First-principles data

WAg (Cmmm)
functional: DFT-LDA
cell volume per atom: 15.6 Å³ per atom

tetragonal BaAl2SnO6 (P4/mmm, tetragonal)
functional: r2SCAN meta-GGA
cell volume per atom: 10.7 Å³ per atom

MgCdZn2O4 (Pm), +2% uniaxial strain along [001]
functional: MACE-MPA-0 (machine-learned potential)
cell volume per atom: 13.4 Å³ per atom

trigonal InGa3SeS3 (P3m1, trigonal)
functional: DFT-LDA
cell volume per atom: 22.5 Å³ per atom